Computed values

* elementary step CH₂OH* → CHOH* + H* on the Si-terminated (011) surface of PtSi (axes b < a < c): rev-vdW-DF2 (remark: this method missed its lab check; the barrier may be too low, as DFT didn't follow the whole path) activation barrier from the adsorbed reactant 1.28 eV
* In-Zn-O in the amorphous phase (In:Zn at. ratio 2:1), O atom (neighbours Zn at 1.94 Å (which has 4 O), In at 2.14 Å (6 O), In at 2.23 Å (6 O), In at 2.38 Å (4 O); 2.79 Å from the defect) at an O vacancy (charge +1; the missing O was bonded to 3 In; nearest metals In at 1.8 Å, In at 2.3 Å, In at 3.4 Å, In at 3.6 Å and In at 3.7 Å): HSE06 on r2SCAN geometries (remark: not checked against measurements; a learned potential made the glass; it may ionize in a larger cell; this form is never the stable one in HSE06) isotropic ¹⁷O hyperfine coupling -64.5 MHz, principal ¹⁷O hyperfine value (smallest in size) -55.6 MHz, principal ¹⁷O hyperfine value (middle in size) -55.8 MHz, principal ¹⁷O hyperfine value (largest in size) -82.0 MHz
* ordered Hf₀.₅Zr₀.₅O₂ in Pc, magnesium–nitrogen complex (Mg_Hf–N_O), polar orthorhombic phase, Hf and Zr in alternate (001) planes, charge -1, on the O site with 2 Hf at 2.04 to 2.14 Å and 1 Zr at 2.17 Å, atom: Mg with 6 O at 1.97 to 2.45 Å and 1 N at 2.27 Å, part of the defect: HSE06 ΔSCF on r2SCAN geometries (remark: such values missed their lab check, which had only other elements; the frozen core may make Mg's shifts 10 to 20% too large) core-level Mg 2p binding-energy shift (relative to Mg on Hf's site at charge -2) -0.17 eV
* InGaZnO₄ in the amorphous state, O atom (bonded to 2 In and 2 Zn; 2.99 Å from the defect) at interstitial H (charge +1; as a hydroxyl; nearest metals Ga at 2.3 Å, Zn at 2.4 Å, Zn at 2.6 Å, In at 2.8 Å and In at 2.8 Å): HSE06 on r2SCAN geometries (remark: such values missed their lab check; a learned potential made the glass; includes a lasting rearrangement of the glass) quadrupole coupling C_Q of ¹⁷O 1.16 MHz
* cleavage of the Si–O bond by HF in water for the Si(OH)₂F-OSi(OH)₃ cluster model of SiO₂, with 3 extra explicit water molecules and 1 M etchant, via an associative route: ωB97M-V/C-PCM//B3LYP-D4 (remark: this method missed its lab check) Gibbs energy of the reactant complex relative to the separated reactants (25 °C) 18.0 kJ/mol, Gibbs energy of the first transition state relative to the separated reactants (Si-F forms, 25 °C) 40.2 kJ/mol, Gibbs energy of the first intermediate relative to the separated reactants (adduct, 25 °C) 25.2 kJ/mol, Gibbs energy of the second transition state relative to the separated reactants (H transfer, 25 °C) 38.9 kJ/mol, Gibbs energy of the second intermediate relative to the separated reactants (adduct, 25 °C) 30.8 kJ/mol, Gibbs energy of the third transition state relative to the separated reactants (Si-O breaks, 25 °C) 33.2 kJ/mol
* gas-phase dissociative ionization e⁻ + phenol → C6H5O⁺ (SMILES Oc1[c]cccc1) + H + 2 e⁻: B2GP-PLYP-D3(BJ)//ωB97X-D3(BJ) (remark: this method's mean absolute error is over its lab check's limit) thermochemical threshold energy at 0 K 13.29 eV
* MgO in the rock-salt structure with Be occupying 1 of the 16 Mg sites in the cell, (001) epi layer, fully strained to NbN, sp. gr. C1m1: DFT-PBEsol (remark: not checked against measurements) strain energy relative to the stress-free cell 54.6 meV per formula unit, mean in-plane stress (positive if tensile) 9.6 GPa, imposed biaxial strain (positive if tensile) 4.40 %
* gaseous TaEt, name: ethyltantalum: ωB97M-V//ωB97X-D3(BJ) ground-state spin multiplicity 3
* gaseous MgCp(NHMe), name: (cyclopentadienyl)(methylamido)magnesium: binary-encounter-Bethe (BEB) theory on Hartree-Fock orbitals with an ωB97M-V threshold (remark: not checked against measurements) electron-impact ionization rate coefficient (Maxwellian electrons, kT = 2 eV) 1.1e-15 m³/s, electron-impact ionization rate coefficient (Maxwellian electrons, kT = 3 eV) 6.4e-15 m³/s, electron-impact ionization rate coefficient (Maxwellian electrons, kT = 5 eV) 3.2e-14 m³/s, electron-impact ionization rate coefficient (Maxwellian electrons, kT = 10 eV) 1.5e-13 m³/s
* c-BN, arsenic atom occupying a boron lattice site, neutral charge state: PBEsol (partly with r2SCAN force constants) + T-matrix and Boltzmann transport (remark: the same calculation in r2SCAN missed its lab check; from a small supercell, whose images affect the defect strongly) lattice thermal conductivity at 300 K (1e17 defects/cm³) 863 W/(m K), lattice thermal conductivity at 300 K (1e18 defects/cm³) 818 W/(m K), lattice thermal conductivity at 300 K (1e19 defects/cm³) 614 W/(m K), lattice thermal conductivity at 300 K (1e20 defects/cm³) 269 W/(m K), lattice thermal conductivity at 300 K (1e21 defects/cm³) 81.6 W/(m K)
* gas-phase addition of HI to WOCl₄ to form W(OH)Cl₄I: PBE0-D3(BJ)//ωB97X-D3(BJ) (remark: not checked against measurements) activation enthalpy at 298 K (from separated reactants, singlet path) 81.9 kJ/mol
* bulk ZnO in P63mc, etch reaction ZnO(s) + 2 Htfac(g) → Zn(tfac)2(g) + H2O(g) (tfac = trifluoroacetylacetonate): HSE06-D3(BJ)//r2SCAN+rVV10 (remark: only r2SCAN+rVV10 has a lab check's verdict) overall reaction energy per atom removed 0.27 eV